DFT results

When Cs2SnI6 (Fm-3m) is measured, the ionisation energy is 5.92 eV (approximate value, X-ray photoelectron spectroscopy). At the r²SCAN level, a vacancy-ordered double perovskite Cs2SnI6(1 1 1) slab (6.7 Å slab) shows an ionization potential of 5.94 eV.
According to WC, a thin (110)-oriented layer of TlI (thickness ≈ 15 Å, K substituted for the outermost Tl) has an ionization potential of 4.88 eV.
At the r2SCAN+rVV10 level, the (110) surface of zinc-blende SiGe (F-43m) (7.9 Å film, hydrogen-capped) shows an ionization potential of 4.73 eV.
According to GGA-PBE, a two-dimensional crystal of ordered W0.5Mo0.5O2 (Cm, monoclinic) (2-layer slab) has an ionization potential of 6.45 eV.
According to GGA-PBEsol, an ordered Mg0.25Cd0.75Te(11-20) slab (R3m, rhombohedral) (9.2 Å slab) has an ionization potential of 5.43 eV.
At the GGA-PBE level, a MgPbSeTe(11-20) slab (R3m, rhombohedral) (4.3 Å slab) shows an ionization potential of 5.19 eV.
At the GGA-PBEsol level, an ordered In0.5Ga0.5Sb(11-20) slab (P3m1, trigonal) (6.7 Å slab) shows an ionization potential of 4.94 eV.
At the GGA-PBEsol level, a neutral Ge antisite on the Sn site (next to 3 S and 3 Se) in a sheet of Sn2GeS2Se4 (27 atoms per supercell) (remark: doubtful) shows an ionization potential of 5.76 eV.
According to GGA-PBEsol, the (11-20) surface of KO3Br (R3m) (9.1 Å film) has an ionization potential of 6.45 eV.
According to SCAN, a Sr2GaTaO6(1 0 0) slab (I4/m, tetragonal) (11.1 Å slab) has an ionization potential of 6.12 eV.
According to HSE, a BAlN2(11-20) slab (P3m1, trigonal) (4.3 Å slab) has an ionization potential of 5.71 eV.
According to PBE+D4, an ordered Mg0.5Cd0.5Te(11-20) slab (R3m, rhombohedral) (6.9 Å slab) has an ionization potential of 5.43 eV.